Re3Si (Fm-3m) | hybrid DFT (HSE06) | elastic constant C44 63.42 GPa | Voigt-Reuss-Hill Poisson ratio ν_VRH 0.411 | polycrystalline longitudinal sound velocity 5.009 km/s | polycrystalline shear wave velocity 1.945 km/s | Debye characteristic temperature from elastic data 273.1 K
Cd3Mg5S4Se4 (P3m1) | MACE-MPA-0 (machine-learned potential) | elastic constant C44 13.55 GPa | Voigt-Reuss-Hill Poisson ratio ν_VRH 0.352 | polycrystalline longitudinal sound velocity 4.427 km/s | polycrystalline shear wave velocity 2.118 km/s | Debye characteristic temperature from elastic data 238.3 K
Cs3BiAs6Se12 (P-3) | PET-OMat-S (machine-learned potential) | elastic constant C44 3.42 GPa | Voigt-Reuss-Hill Poisson ratio ν_VRH 0.243 | polycrystalline longitudinal sound velocity 1.975 km/s | polycrystalline shear wave velocity 1.150 km/s | Debye characteristic temperature from elastic data 115.9 K
Rh2CuGe (Fm-3m) | DFT (PBEsol) | elastic constant C44 92.41 GPa | Voigt-Reuss-Hill Poisson ratio ν_VRH 0.350 | polycrystalline longitudinal sound velocity 5.497 km/s | polycrystalline shear wave velocity 2.643 km/s | Debye characteristic temperature from elastic data 376.0 K
TiNi2Pd2Cu3 (P4mm) | PET-OMat-S (machine-learned potential) | elastic constant C44 99.88 GPa | Voigt-Reuss-Hill Poisson ratio ν_VRH 0.323 | polycrystalline longitudinal sound velocity 5.238 km/s | polycrystalline shear wave velocity 2.679 km/s | Debye characteristic temperature from elastic data 381.7 K
FrK2Au3Sb2 (R-3m) | PET-MAD-S 1.6 (machine-learned potential) | elastic constant C44 13.91 GPa | Voigt-Reuss-Hill Poisson ratio ν_VRH 0.318 | polycrystalline longitudinal sound velocity 2.281 km/s | polycrystalline shear wave velocity 1.177 km/s | Debye characteristic temperature from elastic data 122.3 K
Sc2RuAlO6 (R-3) | MACE-MPA-0 (machine-learned potential) | elastic constant C44 68.32 GPa | Voigt-Reuss-Hill Poisson ratio ν_VRH 0.320 | polycrystalline longitudinal sound velocity 7.142 km/s | polycrystalline shear wave velocity 3.677 km/s | Debye characteristic temperature from elastic data 555.7 K
BeNa2GeO4 (I-4) | SevenNet-0 (machine-learned potential) | elastic constant C44 60.09 GPa | Voigt-Reuss-Hill Poisson ratio ν_VRH 0.287 | polycrystalline longitudinal sound velocity 6.199 km/s | polycrystalline shear wave velocity 3.387 km/s | Debye characteristic temperature from elastic data 496.6 K